Calculated properties

At the harmonic transition-state theory on r²SCAN+rVV10//rev-vdW-DF2 level, Si$_3$H$_8$* dissociation into SiH$_3$SiHSiH$_3$* and H* on the Si-terminated (112) surface of tetragonal WSi$_2$ with 14.5 preadsorbed F atoms per nm² (in-plane cell area 1.24 nm²) (remark: the same calculation in rev-vdW-DF2 missed its lab check on clean surfaces' barriers; the layer has a lower arrangement that the search missed; the surface itself rearranges; counts from the reactant's rearranged layer; the top may be too high, as its layer is in a higher form than the reactant's; may include a further rebuilding of the surface) shows a log10 of the probability of reaction per impinging gas molecule at 300 °C, provided the layer does not block it of -6.4.
At the harmonic transition-state theory on RPBE//rev-vdW-DF2 level, the surface reaction RhH(PF$_3$)$_4$_ads → Rh(PF$_3$)$_4$_ads + H_ads on Rh(111) with 7.6 × 10¹⁴ cm⁻² of preadsorbed O (in-plane cell area 1.57 nm²) (remark: the layer has a lower arrangement that the search missed; the search may have missed a lower arrangement of the layer; may be too fast, as any rise to the separated fragments isn't counted) shows a log10 of the probability of reaction per impinging gas molecule at 300 °C, provided the layer does not block it of -23.2.
According to harmonic transition-state theory on r²SCAN+rVV10//rev-vdW-DF2, the reaction TiCl4* → TiCl3* + Cl* on Al-terminated γ-TiAl(110) precovered with 6.6 C2H5 per nm² (in-plane cell area 1.37 nm²) (remark: the same calculation in rev-vdW-DF2 missed its lab check on clean surfaces' barriers; the saddle has no imaginary mode on a rigid slab; the surface itself rearranges; the energy of spin polarization is rev-vdW-DF2's; the layer rearranges into a higher form than its reference, and a lower one may exist; may include a further rebuilding of the surface; the slab's lower magnetic state isn't used; may be too fast, as any rise to the separated fragments isn't counted) has a log10 of the probability of reaction per impinging gas molecule at 300 °C, provided the layer does not block it of -14.0.
At the harmonic transition-state theory on rev-vdW-DF2 level, the reaction TiCpCl3* → TiCl3* + (Cp)* on Si-terminated C54-TiSi2(111) precovered with 7.3 CH3 per nm² (in-plane cell area 1.36 nm²) (remark: this method missed its lab check on clean surfaces' barriers; the surface itself rearranges; counts from the reactant's rearranged layer; the top may be too high, as its layer is in a higher form than the reactant's; may include a further rebuilding of the surface; only an estimate, as no saddle converged; may be too fast, as any rise to the separated fragments isn't counted) shows a log10 of the probability of reaction per impinging gas molecule at 300 °C, provided the layer does not block it of -23.4.
At the harmonic transition-state theory on rev-vdW-DF2 level, the decomposition of HF* to F* and H* on the (10$\bar{1}$2) surface of NbSi$_2$, Si-terminated and precovered with 16.3 F per nm² (in-plane cell area 1.53 nm²) (remark: this method missed its lab check on clean surfaces' barriers; the layer has a lower arrangement that the search missed; the barrier may be too high, as the path starts above the reactants' lowest state; the surface itself rearranges; the layer rearranges into a higher form than its reference, and a lower one may exist; may include a further rebuilding of the surface) shows a log10 of the probability of reaction per impinging gas molecule at 300 °C, provided the layer does not block it of -10.3.
According to harmonic transition-state theory on rev-vdW-DF2, the decomposition of HCl* to Cl* and H* on the (111) surface of CoSi$_2$, Si-terminated and precovered with 9.9 Cl per nm² (in-plane cell area 1.12 nm²) (remark: this method missed its lab check on clean surfaces' barriers; the layer has a lower arrangement that the search missed; the surface itself rearranges; counts from the reactant's rearranged layer; may include a further rebuilding of the surface) has a log10 of the probability of reaction per impinging gas molecule at 300 °C, provided the layer does not block it of -9.9.
At the harmonic transition-state theory on r²SCAN+rVV10//rev-vdW-DF2 level, SiH$_2$I$_2$* dissociation into SiHI$_2$* and H* on the Si-terminated (112) surface of tetragonal MoSi$_2$ with 6.5 preadsorbed Br atoms per nm² (in-plane cell area 1.24 nm²) (remark: the same calculation in rev-vdW-DF2 missed its lab check on clean surfaces' barriers; the layer has a lower arrangement that the search missed; the surface itself rearranges; the layer rearranges into a higher form than its reference, and a lower one may exist) shows a log10 of the probability of reaction per impinging gas molecule at 300 °C, provided the layer does not block it of -12.8.
At the harmonic transition-state theory on RPBE//rev-vdW-DF2 level, the reaction SiH3N(CH3)2* → SiH2N(CH3)2* + H* on Si-terminated IrSi(011) (axes b < a < c) precovered with 3.8 PF3 per nm² (1.57 nm² cell) (remark: the layer rearranges into a higher form than its reference, and a lower one may exist; any barrier to entering the layer is left out; may be too fast, as any rise to the separated fragments isn't counted) shows a log10 of the probability of reaction per impinging gas molecule at 300 °C, provided the layer does not block it of -19.9.
According to harmonic transition-state theory on optB88-vdW//rev-vdW-DF2, CH$_3$CH$_2$I* dissociation to CH$_3$CHI* + H* on CH$_2$CHCHCH$_2$/Mo(110) with 1.8 CH$_2$CHCHCH$_2$ species/nm² (in-plane cell area 1.12 nm²) (remark: the same calculation in rev-vdW-DF2 missed its lab check on clean surfaces' barriers; the layer has a lower arrangement that the search missed; any barrier to entering the layer is left out; only an estimate, as no saddle converged; may be too fast, as any rise to the separated fragments isn't counted; a reactant or product has no intact minimum; further bonds break past the saddle) has a log10 of the probability of reaction per impinging gas molecule at 300 °C, provided the layer does not block it of 0.0.
According to harmonic transition-state theory on RPBE//rev-vdW-DF2, Al(CH$_3$)$_2$Cl* → Al(CH$_3$)$_2$* + Cl* on Al/Sc-terminated Al$_3$Sc(111) with 4.3 preadsorbed N(CH$_3$)$_2$ per nm² (in-plane cell area 1.16 nm²) (remark: the barrier may be far too high, as the path may not begin at the reactant's lowest pose; the surface itself rearranges; the layer rearranges into a higher form than its reference, and a lower one may exist; a lower path, on which other bonds change too, may exist; any barrier to entering the layer is left out; may be too fast, as any rise to the separated fragments isn't counted) has a log10 of the probability of reaction per impinging gas molecule at 300 °C, provided the layer does not block it of -25.0.
According to harmonic transition-state theory on r²SCAN+rVV10//rev-vdW-DF2, IrCl(CO)$_3$* dissociation to Ir(CO)$_3$* + Cl* on NH/Ir(111) with 5.8 NH species/nm² (in-plane cell area 1.03 nm²) (remark: the same calculation in rev-vdW-DF2 missed its lab check on clean surfaces' barriers; the saddle has no imaginary mode on a rigid slab; may be too fast, as any rise to the separated fragments isn't counted) has a log10 of the probability of reaction per impinging gas molecule at 300 °C, provided the layer does not block it of 0.0.
According to harmonic transition-state theory on RPBE//rev-vdW-DF2, the reaction Ru(CH3)Cp(CO)2* → Ru(CH3)(CO)2* + (Cp)* on Ru(0001) precovered with 7.5 NH per nm² (1.59 nm² cell) (remark: the layer has a lower arrangement that the search missed; DFT didn't follow the whole path; an earlier saddle may be higher; may be too fast, as any rise to the separated fragments isn't counted) has a log10 of the probability of reaction per impinging gas molecule at 300 °C, provided the layer does not block it of -29.4.
At the harmonic transition-state theory on RPBE//rev-vdW-DF2 level, the reaction Ru(acac)2(CO)2* → Ru(CH3C(O)CC(CH3)O)(acac)(CO)2* + H* on Al-terminated RuAl(100) precovered with 4.3 C2H5 per nm² (1.61 nm² cell, acac: acetylacetonate) (remark: any barrier to entering the layer is left out; may be too fast, as any rise to the separated fragments isn't counted) shows a log10 of the probability of reaction per impinging gas molecule at 300 °C, provided the layer does not block it of -37.9.
According to harmonic transition-state theory on r²SCAN+rVV10//rev-vdW-DF2, the decomposition of AlCl3* to AlCl2* + Cl* over aluminum-terminated Al3Ta(110) with preadsorbed bromine (7.2 atoms/nm²) (A = 1.4 nm²) (remark: the same calculation in rev-vdW-DF2 missed its lab check on clean surfaces' barriers; the layer has a lower arrangement that the search missed; the surface itself rearranges; may include a further rebuilding of the surface; any barrier to entering the layer is left out; may be too fast, as any rise to the separated fragments isn't counted) has a log10 of the probability of reaction per impinging gas molecule at 300 °C, provided the layer does not block it of -2.0.
According to harmonic transition-state theory on RPBE//rev-vdW-DF2, Co(CO)$_3$(NO)* → Co(CO)$_3$* + NO* on the Co/Si-terminated CoSi(100) surface with 20.5 preadsorbed Co atoms/nm² (in-plane cell area 1.17 nm²) (remark: may be too fast, as any rise to the separated fragments isn't counted) has a log₁₀ of the surface reaction probability per collision from the gas phase at 300 °C of 0.0.
At the harmonic transition-state theory on optB88-vdW//rev-vdW-DF2 level, AlCl3(ads) → AlCl2(ads) + Cl(ads) on Me-amd-precovered (3.0 nm⁻²) Al/Ni-terminated NiAl(110) (1.64 nm² cell, Me-amd: N,N'-dimethylacetamidinate) (remark: the same calculation in rev-vdW-DF2 missed its lab check on clean surfaces' barriers; any barrier to entering the layer is left out; may be too fast, as any rise to the separated fragments isn't counted) shows a log10 of the probability of reaction per impinging gas molecule at 300 °C, provided the layer does not block it of 0.0.
According to harmonic transition-state theory on RPBE//rev-vdW-DF2, PtF$_6$(ads) → PtF$_5$(ads) + F(ads) on Si-terminated PtSi(011), axes b < a < c, at an H precoverage of 2.5 nm⁻² (in-plane cell area 1.58 nm²) (remark: any barrier to entering the layer is left out; may be too fast, as any rise to the separated fragments isn't counted; further bonds break past the saddle) has a log10 of the probability of reaction per impinging gas molecule at 300 °C, provided the layer does not block it of 0.0.
According to harmonic transition-state theory on r²SCAN+rVV10//rev-vdW-DF2, the reaction AlH(CH3)2* → Al(CH3)2* + H* on Al/Rh-terminated RhAl(110) precovered with 7.9 CH3 per nm² (1.01 nm² cell) (remark: the same calculation in rev-vdW-DF2 missed its lab check on clean surfaces' barriers; the surface itself rearranges; the layer rearranges into a higher form than its reference, and a lower one may exist; any barrier to entering the layer is left out) has a log10 of the probability of reaction per impinging gas molecule at 300 °C, provided the layer does not block it of -1.7.
At the harmonic transition-state theory on optB88-vdW//rev-vdW-DF2 level, the reaction Cu(P(CH3)3)(Cp)* → Cu(Cp)* + P(CH3)3* on Al-terminated θ-CuAl2(001) precovered with 6.0 C2H5 per nm² (in-plane cell area 1.83 nm²) (remark: the same calculation in rev-vdW-DF2 missed its lab check on clean surfaces' barriers; the surface itself rearranges; the layer rearranges into a higher form than its reference, and a lower one may exist; the search may have missed a lower arrangement of the layer; getting through the layer probably has a higher barrier; may be too fast, as any rise to the separated fragments isn't counted) shows a log10 of the probability of reaction per impinging gas molecule at 300 °C, provided the layer does not block it of -14.9.
According to harmonic transition-state theory on RPBE//rev-vdW-DF2, SiHCl$_3$* → SiHCl$_2$* + Cl* on Ni-precovered Ni/Si-terminated NiSi(111) (7.8 Ni/nm²) (in-plane cell area 1.16 nm²) (remark: only an estimate, as no saddle converged) has a log₁₀ of the surface reaction probability per collision from the gas phase at 300 °C of -1.3.